[DFT (PBEsol)] monoclinic Cs2MoO2S2 (space group C2/c), (001) slab, 4.4 Å film: surface energy γ = 0.12 J m⁻²
[DFT (r2SCAN)] VCo5Cu2 (space group I4/mmm) (remark: doubtful): net spin moment = 0.81 μB per atom
[SevenNet-0 (machine-learned potential)] orthorhombic ordered TaNiGe0.5Si0.5 (space group Pmc2_1): incompressibility = 192 GPa
[DFT (PBEsol)] monoclinic intermetallic Au7Ag2In2 (space group C2/m), neutral vacancy on the Au sublattice (11-fold site), 33-atom cell, from the pure elements: formation energy = 0.60 eV
[HSE06+D3] monoclinic ordered Hf0.6Zr0.4S0.2Se1.8 (space group Cm), 2D form, 2 layers: ionization energy = 6.15 eV
[DFT (r2SCAN)] rhombohedral intermetallic SrMg2ScAu4 (space group R-3m): lattice parameter a = 4.689 Å, unit-cell edge length c = 27.00 Å
[DFT (r2SCAN)] trigonal ordered Cd0.25Zn0.75Se0.75Te0.25 (space group P3m1), (11-20) slab, 6.2 Å film: electron affinity = 3.50 eV
[DFT (PBEsol)] tetragonal intermetallic MgMoPt6 (space group P4/mmm), neutral Mg-on-Pt antisite defect (next to 4 Mo and 8 Pt), 32-atom cell: D(E) averaged from about 0.4 eV below to about 0.4 eV above EF = 0.614 states/eV per atom